| crystal | system | method | remark | result |
|---|---|---|---|---|
| a-In-Ga-O (cation ratio In:Ga = 2:1) | O atom (bonded to 3 In and 1 Ga; 3.09 Å from the defect) at an O vacancy (charge 0; the missing O was bonded to 4 In; nearest metals In at 1.6 Å, In at 2.2 Å, In at 2.2 Å, In at 2.6 Å and In at 3.6 Å) | LAK on r2SCAN geometries | such values missed their lab check; a learned potential made the glass | quadrupole coupling C_Q of ¹⁷O 2.90 MHz |
| a-In-Zn-O (cation ratio In:Zn = 1:3) | O atom (bonded to 3 In and 1 Zn at 2.10 to 2.26 Å), defect-free, quenched sample 5 | LAK on r2SCAN geometries | such values missed their lab check; a learned potential made the glass | quadrupole coupling C_Q of ¹⁷O -1.96 MHz |
| Ru diffusion in bulk Mo | - | RPBE | the same calculation in r2SCAN missed its lab check | activation energy including any defect formation 3.50 eV |
| amorphous In-Ga-Zn oxide (In:Ga:Zn = 4:2:3) | O atom (bonded to 2 In and 1 Zn; to 3 In and 1 Zn without the defect; 3.00 Å from the defect) at an O vacancy with one H 2.8 Å away (charge -1; as H on metal; the missing O was bonded to 3 In; the metals nearest to the vacant site are In at 1.9 Å, In at 2.0 Å, In at 2.5 Å, In at 3.1 Å and In at 3.2 Å) | r2SCAN | such values missed their lab check; a learned potential made the glass; metals trap two of the electrons, and in HSE06 such forms are almost never as stable as charge +1; the sign means little, as η is near 1 | quadrupole coupling C_Q of ¹⁷O 3.04 MHz; field-gradient asymmetry η 0.98 |
| amorphous indium gallium zinc oxide with an atomic ratio of In:Ga:Zn = 3:2:1 | In atom (neighbours O at 2.08, 2.11, 2.13 and 2.18 Å; H at 1.84 Å; nearest metal Zn at 3.27 Å; 1.84 Å from the defect) at an O vacancy holding one H (charge -1; as H on metal; the missing O was bonded to 4 In; nearest metals In at 1.9 Å, In at 2.1 Å, In at 2.4 Å, In at 2.9 Å and Ga at 3.5 Å) | r2SCAN | such values missed their lab check, which had only other elements; a learned potential made the glass; it may ionize in a larger cell; metals trap two of the electrons, and in HSE06 such forms are almost never as stable as charge +1 | quadrupole coupling C_Q of ¹¹⁵In -56 MHz; field-gradient asymmetry η 0.52 |
| amorphous indium gallium zinc oxide with an atomic ratio of In:Ga:Zn = 2:3:1 | In atom (neighbours O at 2.10, 2.15, 2.18, 2.18, 2.25 and 2.39 Å; nearest metal Ga at 3.07 Å; 4.1 Å from the defect) at an O vacancy with one H 6.0 Å away (charge 0; as H on metal; the missing O was bonded to 1 In and 2 Ga; the metals nearest to the vacant site are In at 2.0 Å, Zn at 2.2 Å, Ga at 2.5 Å, Ga at 3.0 Å and In at 3.1 Å) | HSE06 on r2SCAN geometries | a learned potential made the glass; this form is never the stable one in HSE06 | net s spin on the atom (in its PAW sphere) 0.008 electrons; net p spin on the atom (in its PAW sphere) 0.004 electrons; net d spin on the atom (in its PAW sphere) 0.001 electrons |
| bare (110)-oriented RuAl surface | ordered monolayer of the sulfonic acid C4H10O3S (R-SO3H → RSO3* + ½ H2, R = butyl), 3.99 molecules per nm², 1 per cell | rev-vdW-DF2 | this kind of calculation missed its lab check; r2SCAN+rVV10's magnetism here may be an artefact; such changes were mostly too negative | change in work function on coating -0.66 eV |
| V_O + N near the interface of m-HfO2(001) on amorphous SiO2 | 0.8 Å into the monoclinic HfO2 from interface 2 | HISS | one site in one model; shallow levels aren't counted; the passivant doesn't stay bonded at the defect; includes a wider rearrangement of the stack; a more oxidized form may be more stable | stable charge with the Fermi level at the VBM of monoclinic HfO2 5 e; stable charge with the Fermi level at the CBM of monoclinic HfO2 -1 e |